At the r2SCAN level, Cd substituting for Al in La2Ir4AlSn3 (P-4m2) (1 in 4) shows a lattice constant a of 4.409 Å, a lattice constant c of 10.99 Å, a mean distance from the doped site to its 4 nearest neighbours of 2.793 Å and a change in volume per atom of 0.690 %.

According to r2SCAN, substitutional cadmium on the aluminum site (next to 2 Ag and 10 Al) in Al6Ag5 (C2/m) (substitution level 1/18) has a lattice constant a of 9.337 Å, a lattice constant b of 2.921 Å, a lattice constant c of 13.40 Å, a mean distance from the doped site to its 12 nearest neighbours of 2.905 Å and a change in volume per atom of 1.154 %.

According to r2SCAN, Ba3SrMg4 (P4/mmm) has a lattice constant a of 4.343 Å and a lattice constant c of 17.23 Å.

According to r2SCAN, substitutional palladium on the rhodium site in Sn2RhLa (R-3m) (substitution level 1/8) has a lattice constant a of 4.500 Å, a lattice constant c of 16.88 Å, a mean distance from the doped site to its 6 nearest neighbours of 2.762 Å and a change in volume per atom of 0.374 %.

According to PBEsol, substitutional manganese on the niobium site in Co2Nb (Fd-3m) (substitution level 1/8) has a lattice constant a of 6.622 Å, a mean distance from the doped site to its 16 nearest neighbours of 2.745 Å and a change in volume per atom of -1.047 %.

At the r2SCAN level, substitutional indium on the zinc site (site 2 of 3) in Zn2SiO4-V (substitution level 1/8) shows a lattice constant a of 5.806 Å, a lattice constant b of 11.62 Å, a lattice constant c of 8.582 Å, a mean distance from the doped site to its 6 nearest neighbours of 2.202 Å and a change in volume per atom of 4.640 %.

According to PBEsol, a (010) thin film of ZnCo2Hf2 (slab thickness of about 10 Å, surface indexed in the ordered cell) has a lattice constant a of 3.983 Å, a lattice constant b of 7.317 Å, a mean distance to the nearest neighbour of 2.385 Å and a height between the outermost atoms of 9.494 Å.

At the r2SCAN level, W3Mo3Pt2 (P-4m2) shows a lattice constant a of 3.962 Å and a lattice constant c of 7.917 Å.

At the r2SCAN level, BiFr3 (Fm-3m) shows a lattice constant a of 9.595 Å.

At the r2SCAN level, substitutional selenium on the zinc site in perovskite ZnGeO3 (Pnma) (substitution level 1/8) shows a lattice constant a of 5.122 Å, a lattice constant b of 7.262 Å, a lattice constant c of 5.096 Å, a mean distance from the doped site to its 4 nearest neighbours of 2.200 Å and a change in volume per atom of 2.330 %.

According to HSE06, Sc substituting for Y (8-fold site) in Y3SbO7 (Cmcm) (1 in 12) has a lattice constant a of 7.445 Å, a lattice constant b of 10.45 Å, a lattice constant c of 7.388 Å, a mean distance from the doped site to its 8 nearest neighbours of 2.459 Å and a change in volume per atom of -0.487 %.

At the r2SCAN level, substitutional silicon on the gallium site in SnGa2Au2 (P63/mmc) (substitution level 1/12) shows a lattice constant a of 4.292 Å, a lattice constant c of 12.79 Å, a mean distance from the doped site to its 4 nearest neighbours of 2.544 Å and a change in volume per atom of 0.132 %.

At the r2SCAN level, substitutional bismuth on the phosphorus site in Ta3AsP2 (P-6m2) (substitution level 1/8) shows a lattice constant a of 3.386 Å, a lattice constant c of 10.20 Å, a mean distance from the doped site to its 6 nearest neighbours of 2.719 Å and a change in volume per atom of 3.573 %.

At the r2SCAN level, In5NAs4 (Imm2) shows a lattice constant a of 4.151 Å, a lattice constant b of 20.99 Å and a lattice constant c of 5.823 Å.

According to HSE06, IrCuS2 (P2/m) has a lattice constant a of 6.261 Å, a lattice constant b of 3.573 Å, a lattice constant c of 6.271 Å, a density of 7.849 g/cm³, a mean distance to the nearest neighbour of 2.284 Å and a β of the conventional cell of 105.3 °.

According to PBEsol, substitutional phosphorus on the carbon site in Fe3MgC (R-3m) (substitution level 1/7) has a lattice constant a of 5.398 Å, a lattice constant c of 6.616 Å, a mean distance from the doped site to its 6 nearest neighbours of 2.087 Å and a change in volume per atom of 3.750 %.